[RPBE ΔSCF on r2SCAN+rVV10 geometries] bare Ir(111), C atom (bonded to O, and to Ir of the surface) of intact adsorbed CO, coverage 0.98 per nm² (remark: not checked against measurements): chemical shift of the carbon 1s binding energy relative to carbon bonded to oxygen in CO vapour, corrected by adding the work function of the adsorbate-free surface = -4.82 eV
[PBEsol ΔSCF on r2SCAN+rVV10 geometries] clean Si(100)-p(2×2) with buckled dimers, C atom (bonded to 3 H and Si; one of 3 alike) of intact adsorbed SiMe3Cl, at a coverage of 0.85/nm² (remark: not checked against measurements; at best metastable, as a reacted form is lower): core-level shift (CLS) of C 1s relative to the C atom with 3 H and one Si as nearest neighbors in the free Me3SiCl molecule = -0.36 eV
[r2SCAN ΔSCF on r2SCAN+rVV10 geometries] pristine Ru(0001), C atom (in CH3; bonded to 3 H, and to 3 Ru of the surface; one of 2 alike) of reacted AlMe3 (split into CH3Al (on Ru) and 2 × CH3 (on Ru)), at a coverage of 0.99/nm² (remark: not checked against measurements; other products may be lower): vacuum-referenced C 1s BE shift (adsorbate-free substrate's work function added) from the vapor-phase AlMe3 value for C with bonds to 3 H and Al = -0.23 eV, initial-state part of the C 1s shift (relative to C bonded to 3 H and Al in gaseous AlMe3, after adding the adsorbate-free surface's work function) = 3.04 eV, final-state (screening) part of the C 1s shift (relative to C bonded to 3 H and Al in gaseous AlMe3, after adding the adsorbate-free surface's work function) = -3.27 eV
[HSE06 ΔSCF on r2SCAN+rVV10 geometries] dried amorphous SiO2 surface with strained, exposed Si and a free OH density of 1.4 nm⁻², C atom (in C4F6; bonded to 2 F and C, and to O of the surface) of reacted hexafluorobutadiene (inserted into a surface Si-O bond), at a coverage of 0.69/nm² (remark: not checked against measurements; one small patch, and a learned potential made the glass; the surface is metastable, as it has a lower form; other products may be lower): chemical shift ΔEb of the carbon 1s binding energy relative to carbon bonded to 2 fluorine atoms and to carbon in C4F6 vapour = 1.30 eV
[HSE06 ΔSCF on r2SCAN geometries] diamond (carbon), vacancy–As defect pair (V_{C}–As_{C}), charge -1, atom: C with 3 C at 1.51 to 1.55 Å and 1 As at 1.99 Å, 2.0 Å from the defect (remark: such values missed their lab check): C 1s core-level binding energy shift from the defect-free crystal = -2.30 eV
[r2SCAN ΔSCF on r2SCAN+rVV10 geometries] pristine (010) facet of Pnma NiSi (smallest lattice constant b), C atom (bonded to H and C, and to Si of the surface; one of 2 alike) of intact adsorbed C2H2, at a coverage of 0.89/nm² (remark: not checked against measurements; the thin slab distorts; the surface is metastable, as it has a lower form): C 1s XPS chemical shift with respect to C bonded to H and C in C2H2 gas, with the work function of the surface before adsorption added = -3.44 eV, initial-state part of the C 1s shift (relative to C bonded to H and C in gaseous C2H2, after adding the adsorbate-free surface's work function) = 0.53 eV, final-state (screening) part of the C 1s shift (relative to C bonded to H and C in gaseous C2H2, after adding the adsorbate-free surface's work function) = -3.97 eV
[r2SCAN ΔSCF on r2SCAN+rVV10 geometries] Si-face 4H-SiC(0001) with 1 ML of H in on-top sites, C atom (in C6H18HfN3; bonded to 3 H and N; one of 6 alike) of the adsorbed product of the step Si-H* + Hf(NMe2)4 → Si-Hf(NMe2)3* + HNMe2, at a coverage of 1.02/nm² (remark: not checked against measurements; the product may have lower forms): shift of the carbon 1s binding energy from that of carbon bonded to 3 H and one N in tetrakis(dimethylamino)hafnium vapour = -0.03 eV, initial-state term of ΔEB(C 1s), referenced to C coordinated to 3 H and N in the free Hf(NMe₂)₄ molecule = 1.02 eV, electronic relaxation contribution to the carbon 1s core-electron binding energy shift relative to C bound to 3 H and N in gas-phase Hf[N(CH3)2]4 = -1.05 eV
[RPBE ΔSCF on r2SCAN+rVV10 geometries] pristine W(110), C atom (bonded to 3 C and Ru) of intact adsorbed Ru(EtCp)2, at a coverage of 0.88/nm² (remark: not checked against measurements; partly dissociated, with a bond stretched by over 18%): core-level C 1s binding-energy shift (relative to C bonded to 3 C and Ru in gaseous Ru(EtCp)2, after adding the adsorbate-free surface's work function) = -0.56 eV
[r2SCAN ΔSCF on r2SCAN+rVV10 geometries] clean (110)-oriented RuAl surface, C atom (bonded to 3 F, and to Ru of the surface) of intact adsorbed CF3, at a coverage of 1.00/nm² (remark: not checked against measurements; at best metastable, as a reacted form is lower): XPS chemical shift of C 1s vs. C bonded to 4 H in CH4(g) (adsorbate-free surface work function added) = 3.16 eV, C 1s BE shift due to initial-state effects, relative to C with bonds to 4 H in CH4 vapor, with the adsorbate-free surface's WF added = 6.66 eV, screening contribution ΔE_scr to the C 1s XPS shift from C with 4 H nearest neighbours in CH4 vapour, after adding the surface's pre-adsorption work function = -3.50 eV
[HSE06 ΔSCF on r2SCAN+rVV10 geometries] clean (10-10)-oriented AlN surface, C atom (bonded to 3 H and O) of intact adsorbed MeOH, at a coverage of 1.08/nm² (remark: not checked against measurements; at best metastable, as a reacted form is lower): BE(C 1s) − BE(1s of C bonded to 3 H and O in gaseous MeOH) = -0.15 eV
[RPBE ΔSCF on r2SCAN+rVV10 geometries] TiN(111), with a full layer of O in the places of the next N, and H on one O in three, C atom (in C7H18NSi, which has no bond to the surface; bonded to 2 H and 2 C; one of 2 alike) of reacted trimethyl(pyrrolidino)silane (turned into C7H18NSi (with H from the slab, with no bond to the surface)), coverage 1.08 per nm² (remark: not checked against measurements; an idealized termination; other products may be lower; the hole is probably overscreened in this small cell; a charge-transfer final state, so the main line may lie higher): core-level C 1s binding-energy shift (relative to C bonded to 2 H and 2 C in gaseous SiMe3(NC4H8), after adding the adsorbate-free surface's work function) = -0.56 eV
[PBEsol ΔSCF on r2SCAN+rVV10 geometries] hydroxylated α-Al2O3(0001), with 15.3 bridging OH per nm², C atom (bonded to 3 H and N; one of 8 alike) of intact adsorbed Zr(NMe2)4, coverage 0.73 per nm² (remark: not checked against measurements): ΔEb(C 1s) vs. gas-phase Zr[N(CH3)2]4 (C bonded to 3 H and N) = -1.14 eV